crystal & space group & system & theory & remark & result \\
\hline
Hf2ZrCN2 & I4/mmm & neutral Zr vacancy, 30-atom cell & DFT (PBEsol) & - & density of states N(E) averaged over approximately EF ± 0.4 eV 0.255 states/eV per atom \\
monoclinic C2HfN2Zr3 & Cm & - & SCAN & - & density of states N(E) averaged over approximately EF ± 0.4 eV 0.234 states/eV per atom \\
rhombohedral C2NbTa & R-3m & neutral Ta-site vacancy, 28-atom cell & PW91 & - & density of states N(E) averaged over approximately EF ± 0.4 eV 0.290 states/eV per atom \\
cubic trimanganese silicide & Fm-3m & neutral Mn-on-Si antisite defect, 32-atom cell & DFT (PBE) & doubtful & density of states N(E) averaged over approximately EF ± 0.4 eV 0.926 states/eV per atom; electron spin polarization in an energy window around EF 74.12 %; net μ_spin per cell 10.99 Bohr magnetons; maximum local spin moment 2.510 Bohr magnetons \\
TaNbMoWSe8 & Pmm2 & - & optB88-vdW & - & density of states N(E) averaged over approximately EF ± 0.4 eV 0.384 states/eV per atom; largest normal-mode wavenumber at the simulation cell's Brillouin-zone center 311.4 cm-1; mixing enthalpy with respect to Pmm2 TaNbW2Se8 and Pmm2 TaNbMo2Se8 -2.332 meV/atom \\
trigonal CHfN2Ti2 & P3m1 & - & vdW-DF-cx & - & density of states N(E) averaged over approximately EF ± 0.4 eV 0.353 states/eV per atom \\
trigonal elemental lithium & P-3m1 & substitutional Ga atom, 1 in 72 & r2SCAN meta-GGA & - & density of states N(E) averaged over approximately EF ± 0.4 eV 0.420 states/eV per atom \\
tetragonal Al4Sr & I4/mmm & neutral N interstitial, 25-atom cell & PBEsol+D3(BJ) & - & density of states N(E) averaged over approximately EF ± 0.4 eV 0.270 states/eV per atom \\
cubic Al2LiRh & Fm-3m & neutral Al-site vacancy, 32-atom cell & DFT (PBEsol) & - & density of states N(E) averaged over approximately EF ± 0.4 eV 0.372 states/eV per atom \\
HgCr2S4 & I41/amd & Sb substituting for Hg, 1 in 4 & DFT (PBEsol) & doubtful & density of states N(E) averaged over approximately EF ± 0.4 eV 0.191 states/eV per atom; electron spin polarization in an energy window around EF -4.95 % \\
cubic H7OZr4 & P-43m & substitutional Hf impurity at the Zr site, 1 in 8 & DFT (PBE) & doubtful & density of states N(E) averaged over approximately EF ± 0.4 eV 0.293 states/eV per atom \\
tetragonal Hf2N7Ti4Zr & I4mm & substitutional Cl impurity at the N site (site 5 of 7), 14.3% Cl & r2SCAN meta-GGA & - & density of states N(E) averaged over approximately EF ± 0.4 eV 0.398 states/eV per atom \\
monoclinic Se4SnTa & P2/m & neutral Sn-site vacancy, 24-atom cell & PBE+D3(BJ) & - & density of states N(E) averaged over approximately EF ± 0.4 eV 0.380 states/eV per atom \\
orthorhombic Mo2ReSe8W & Pmm2 & - & PBE+D3(BJ) & - & density of states N(E) averaged over approximately EF ± 0.4 eV 0.227 states/eV per atom \\
ZrTiMoN3 & Pm & - & DFT (PBE) & - & density of states N(E) averaged over approximately EF ± 0.4 eV 0.373 states/eV per atom \\
monoclinic SnTe4Zr & C2/m & - & vdW-DF & - & density of states N(E) averaged over approximately EF ± 0.4 eV 0.460 states/eV per atom \\
rhombohedral C5Nb2Ta3 & R-3m & substitutional Hf impurity at the Nb site, 25% Hf & DFT-LDA & - & density of states N(E) averaged over approximately EF ± 0.4 eV 0.307 states/eV per atom \\
trigonal Al2Ga4N5P & P3m1 & - & DFT-LDA & - & density of states N(E) averaged over approximately EF ± 0.4 eV 0.060 states/eV per atom \\
B2 YRh & Pm-3m & Ir substituting for Rh, 6.25% Ir & DFT (PBEsol) & doubtful: the k-mesh, or the interpolation on it, may be too coarse & density of states N(E) averaged over approximately EF ± 0.4 eV 0.448 states/eV per atom \\
monoclinic Pt3Ru5 & C2 & - & DFT (PBEsol) & - & density of states N(E) averaged over approximately EF ± 0.4 eV 1.075 states/eV per atom \\
monoclinic GeSiTi2 & C2/m & neutral Si-on-Ti antisite defect, 28-atom cell & r2SCAN+rVV10 & - & density of states N(E) averaged over approximately EF ± 0.4 eV 0.542 states/eV per atom \\
monoclinic C3Nb4Ta2 & Cm & substitutional Sn impurity at the Ta site (site 2 of 2), 1 in 6 & r2SCAN+SOC & - & density of states N(E) averaged over approximately EF ± 0.4 eV 0.328 states/eV per atom \\
tetragonal Ag5CdMg4 & P4/mmm & substitutional In impurity at the Mg site (site 1 of 2), 12.5% In & DFT (PBE) & - & density of states N(E) averaged over approximately EF ± 0.4 eV 0.271 states/eV per atom \\
rock-salt zirconium(IV) carbide & - & substitutional O impurity at the C site, 1 in 16 & DFT-LDA & - & density of states N(E) averaged over approximately EF ± 0.4 eV 0.190 states/eV per atom \\